DFT results

Formula & Space group & Method & Result \\
\hline
Mn4Cu2Ga3 & P-6m2 & r²SCAN & energy of formation -0.16 eV/atom \\
C18H15Cl2NO3 & P-1 & r2SCAN+rVV10 & electron mass (at 22° from the normal to the bc plane) 1.3 m_e; electron mass (at 16° from b) 5.2 m_e \\
InTaRh2 & Pmmm & r²SCAN & theoretical band gap 0.00 eV \\
C15H12N4O4S & P-1 & r2SCAN+rVV10 & energy of formation -0.13 eV/atom \\